With ωB97X-D3(BJ), we obtain for gaseous SiI4⁻ (doublet, anion of: silicon tetraiodide) a shortest central atom–ligand distance d(Si–I) of 2.491 angstrom, a max. central atom-ligand distance d(Si-I) of 2.636 angstrom, a smallest I–Si–I bond angle of 102 deg and a maximum I-Si-I angle of 142 deg.